| Compound | Space group | Theory | Mean separation ⟨d⟩ between praseodymium and its 8 closest neighbors [Å] |
|---|---|---|---|
| Ag2Pr2O5 | C2/m, monoclinic | DFT (PBEsol) | 2.481 |